Simulation summary

Task: estimate the WC result for tetragonal Ca$_{4}$GaP (P4/mmm, No. 123) (remark: doubtful: it includes the strain energy of another functional's geometry).
Answer: formation energy -0.62 eV per atom

Q: What does N12 give for Ba3ZnHgP4 (Cm)?
A: The formation energy is -0.70 eV per atom.